Calculated properties

We ran mBEEF on C15H30InN3O3S3 in P-1 (remark: doubtful) and found that its orientationally averaged effective hole mass (harmonic average) is 5.226 m0. We ran r2SCAN on TaZrN2 in Pmma, no. 51 and found that its ΔEf is -1.51 eV/atom.